Simulation summary

[PBEsol ΔSCF on r2SCAN+rVV10 geometries] F-covered Si(100)-p(2×1) with all dimers doubly occupied (one F per dimer Si), O atom (in OH; bonded to H, and to Si of the surface; accepting an H bond from O) of reacted H2O2 (split into 2 × OH (on Si)), adsorption density 0.85 nm⁻² (remark: not checked against measurements; other products may be lower): O 1s CLS vs. gaseous H2O2 (O site bonded to H and O) = -1.78 eV
[PBEsol ΔSCF on r2SCAN geometries] alpha-quartz silicon(IV) oxide, (C_Si + Cu_i) complex, charge +1, atom: O with 1 C at 1.45 Å, 1 Si at 1.68 Å and 1 Cu at 2.06 Å, 1.4 Å from the defect (remark: such values missed their lab check): ΔEB(O 1s) relative to the perfect crystal = 1.64 eV
[r2SCAN ΔSCF] a-In–Ga–Zn–O with cation ratio In:Ga:Zn = 2:1:1, O atom (of a hydroxyl; neighbours Ga at 1.89 Å (which has 4 O), Zn at 2.04 Å (5 O); H at 1.005 Å; 1.0 Å from the defect) at interstitial H (charge +1; as a hydroxyl; nearest metals Zn at 2.3 Å, Ga at 2.4 Å, Zn at 2.9 Å, Zn at 3.0 Å and In at 3.0 Å) (remark: a learned potential made the glass; the structure isn't a minimum in HSE06; without the cell's charged background, about 0.2 eV higher per unit of positive charge): O 1s core-level shift (CLS) from the mean O binding energy in the pristine film = 1.25 eV
[PBEsol ΔSCF on HSE06 geometries] o-Hf0.5Zr0.5O2(100) on a-Al2O3, O atom (bonded to 1 H at 0.98 Å, 2 Al at 1.86 to 1.97 Å and 1 Zr at 2.69 Å; bonded to the added H; 1.2 Å into the amorphous Al2O3 from the interface) at interstitial H (charge +1; 1.5 Å into the amorphous Al2O3 from the interface) in a stack (remark: atoms' shifts narrowly missed their lab check; one small model of the interface; the alloy is an ordered stand-in): O 1s chemical shift relative to the same atom in the absence of the defect = 2.47 eV, initial-state component of the O 1s CLS vs. the same atom in the defect-free cell = 1.87 eV, final-state (screening) contribution to the O 1s binding energy shift relative to the same atom in the defect-free structure = 0.60 eV